First-principles data

Calculations on CrSb$_{5}$Ti$_{10}$ (I422, tetragonal) with DFT-r2SCAN yield a calculated energy band gap of 0.00 eV.

Calculations on MgO$_{5}$Zr$_{2}$ (Cmcm, orthorhombic) with diffusion Monte Carlo on cohesion (with LDA's fixed nodes) yield a cohesive energy E$_{coh}$ from diffusion quantum Monte Carlo of 6.96 eV atom⁻¹.